DFT results

A W substitutional on Hf (W_Hf) in monoclinic hafnium oxide (P2_1/c) (N↑ − N↓ equivalent to 2 μB at q = -2 and 1 μB at q = -3, higher-lying local minimum at q = -2) was studied in DD-r2SCAN (remark: one charge is never the lowest (negative U); the same atoms are lower as another defect), where its ΔQ (-2/-3) equals 9.04 amu^½ Å and its maximum atomic displacement between charge states -2 and -3 equals 1.24 Å.